First-principles data

PtRuO4 (space group No. 65), -1.2% biaxial strain in the (001) plane by r²SCAN+SOC => volume 11 Å³/atom
Au3In4 (space group R-3m) by HSE06 => density of states within about 0.2 eV of the Fermi level 0.308 states/eV per atom
Ti4PtLi (space group P4/mmm) by HSE06 => density of states within about 0.2 eV of the Fermi level 0.417 states/eV per atom
Li5InO4 (space group C2/m) by r²SCAN => lattice constant a 4.679 Å, lattice constant b 9.900 Å, lattice constant c 4.647 Å, density 3.346 g/cm³, mean distance to the nearest neighbour 1.961 Å, β of the conventional cell 100.1 °